formula & symmetry & system & method & remark & ω$_{max}$(Γ) [cm⁻¹] \\
\hline
RhAsSe & No. 198 & at a pressure of 10 GPa & DFT-PBEsol & without LO-TO splitting & 306 \\
intermetallic NbIr$_4$ & No. 87 & - & DFT-r2SCAN & without LO-TO splitting & 193 \\
herzenbergite (tin(II) sulfide) & - & - & DFT-PBEsol & without LO-TO splitting & 276 \\
RuCuAl & Fmmm & - & DFT-HSE06 & without LO-TO splitting & 375 \\
gadolinium gold fluoride GdAuF$_6$ & No. 148 & - & DFT-PBEsol & doubtful: the cells may be in different spin or electronic states, so their differences needn't come from the stated change; without LO-TO splitting & 538 \\
Ta$_2$NbAsP$_2$ & No. 38 & uniaxial strain ∥ [001]: -2% & DFT-PBEsol & without LO-TO splitting & 379 \\
Rb$_6$OTe$_2$ & No. 225 & - & MACE-MPA-0 (machine-learned potential) & without LO-TO splitting & 285 \\
MgPt5 & Cmmm & +1.5% uniaxial strain along [100] & DFT-PBEsol & without LO-TO splitting & 296 \\
intermetallic ZrAu & No. 129 & - & DFT-PBEsol & without LO-TO splitting & 216 \\
calcium indium selenide Ca$_2$In$_2$Se$_5$ & No. 164 & - & rev-vdW-DF2 & without LO-TO splitting & 270 \\
Cd$_3$Zn$_2$Se$_4$Te & No. 8 & at a pressure of 6 GPa & DFT-r2SCAN & without LO-TO splitting & 250 \\
B11 TiAu & No. 129 & - & HSE12 & without LO-TO splitting & 314 \\
RbKNaRhH6 & P3m1 & - & DFT-r2SCAN & without LO-TO splitting & 1834 \\
intermetallic NbPd$_2$ & No. 71 & at a pressure of 4 GPa & DFT-HSE06 & without LO-TO splitting & 207 \\
copper cadmium gallium sulfide CuCd$_2$GaS$_4$ & No. 82 & - & DFT (LDA) & without LO-TO splitting & 355 \\
intermetallic Mg$_4$ZnSn & No. 123 & - & rVV10 & without LO-TO splitting & 233 \\
tetragonal Ba1 Cl1 O2 Y1 & P4mm, #99 & - & PET-MAD-S 1.6+D3(BJ) (machine-learned potential) & without LO-TO splitting & 439 \\
AgCuCdPbSe$_4$ & No. 82 & - & DFT-r2SCAN & without LO-TO splitting & 192 \\
titanium nitride bromide & No. 166 & uniaxial strain ∥ [11-20]: -3% & MACE-MPA-0+D3(BJ) (machine-learned potential) & without LO-TO splitting & 534 \\
Cr$_2$CP$_2$ & No. 166 & - & r²SCAN+D3(BJ) & without LO-TO splitting & 692 \\
Ag2HgCl2Br2 & C2 & - & MACE-MPA-0 (machine-learned potential) & without LO-TO splitting & 197 \\
Ag2GeS3 & Cc & +1% biaxial strain in the (010) plane & DFT-HSE06 & without LO-TO splitting & 421 \\
yttrium scandium indium nitride YSc$_3$In$_2$N$_6$ & No. 156 & +3% (10-10) biaxial strain & HISS & without LO-TO splitting & 664 \\
ordered Hg$_{0.5}$Cd$_{0.5}$Se & No. 156 & keeping the HgZnSe$_2$ lattice & DFT-r2SCAN & without LO-TO splitting & 223 \\
intermetallic HfTiHg & No. 129 & - & DFT-PBEsol & without LO-TO splitting & 243 \\
B$_2$PSb & No. 115 & - & DFT-r2SCAN & without LO-TO splitting & 711 \\
HfVSi$_2$C$_4$ & No. 156 & - & DFT-r2SCAN & without LO-TO splitting & 888 \\
K$_2$H$_2$Se & No. 15 & keeping the K$_2$H$_2$Te lattice & MACE-MPA-0 (machine-learned potential) & without LO-TO splitting & 4151 \\
intermetallic Pt$_3$Ag$_2$Cu & No. 164 & uniaxial strain ∥ [11-20]: -1% & EAM (force field) & without LO-TO splitting & 234 \\
rock-salt TiC & Fm-3m & +0.75% uniaxial strain along [001] & DFT (LDA) & without LO-TO splitting & 556 \\
ScGaN2 & P2/m & +2.4% biaxial strain in the (100) plane & DFT-PBEsol & without LO-TO splitting & 680 \\
ordered Ga$_{0.4}$Sc$_{0.6}$N & No. 12 & - & DFT-r2SCAN & without LO-TO splitting & 686 \\